Calculated properties

At the hybrid DFT (HSE06) level, Sr2Zn3Al5 [P-4m2] (remark: doubtful: it includes the strain energy of another functional's geometry) shows a formation energy of -0.25 eV per atom.
At the r2SCAN0 level, KNaRb2Se2 [P4mm] shows a theoretical band gap of 3.15 eV.